Simulation summary

We ran PBEsol ΔSCF on r²SCAN+rVV10 geometries on a surface Hf atom (bonded to 6 O, and to 2 F of the adsorbate; 1.3 Å below the adsorbate-free surface's top heavy atom) beside reacted XeF2 (split into Xe (with no bond to the surface) and 2 × F (on Hf)) on hydroxylated m-HfO2(001) slab with 7.6 bridge-bonded OH per nm² of surface (surface coverage 0.95 nm⁻²) (remark: its lab check passed, but had no case like this; its calibration, in a metal, may not carry over; other products may be lower; less sure for a transition metal in a compound) and found that its Hf 4f7/2 BE (vs. E_vac of the adsorbate-free surface, one-point calibration to experiment) is 21.45 eV.